Computed values

formula & case & functional & remark & quadrupole coupling C_Q of ¹⁷O [MHz] & field-gradient asymmetry η \\
\hline
amorphous InGaZnO4 quenched at 270 K/ps & O atom (bonded to 1 In, 1 Ga and 1 Zn at 1.79 to 2.13 Å), defect-free, quenched sample 3 & DFT (r2SCAN) & such values missed their lab check; a learned potential made the glass & 5.00 & 0.85 \\